ordered Sr<sub>0.5</sub>Ca<sub>0.5</sub>Al<sub>2</sub>As<sub>2</sub> [P-3m1, trigonal] | r2SCAN+rVV10 | density 3.74 g/cm³ | energy above competing phases 41 meV/atom | cohesive energy 3.96 eV/atom
CsGaSe<sub>2</sub>-mC16 [C2/c, monoclinic] | r2SCAN+rVV10 | density 4.50 g/cm³ | cohesive energy 3.46 eV/atom
Nb3O4N2Br [Pmm2] | r2SCAN+rVV10 | density 4.80 g/cm³ | energy above competing phases 324 meV/atom | cohesive energy 6.14 eV/atom
Mg<sub>3</sub>WN<sub>4</sub> [Fmm2, orthorhombic] | r2SCAN+rVV10 | density 6.31 g/cm³ | energy above competing phases 115 meV/atom | cohesive energy 5.12 eV/atom
TlAgTe<sub>2</sub> [I-4m2, tetragonal] | r²SCAN | density 7.15 g/cm³ | energy above competing phases 58 meV/atom | cohesive energy 2.51 eV/atom | states at Fermi level 0.08 per eV per atom
Ag<sub>2</sub>Sn [Pnma, orthorhombic] | r²SCAN | density 9.35 g/cm³ | cohesive energy 2.91 eV/atom | states at Fermi level 0.333 per eV per atom
YbInBi [P4/nmm] | r²SCAN | density 9.45 g/cm³ | energy above competing phases 94 meV/atom | cohesive energy 2.78 eV/atom | states at Fermi level 0.91 per eV per atom
WTe2I [Pmmn] | r2SCAN+rVV10 | density 7.91 g/cm³ | energy above competing phases 74 meV/atom | cohesive energy 3.78 eV/atom | states at Fermi level 0.36 per eV per atom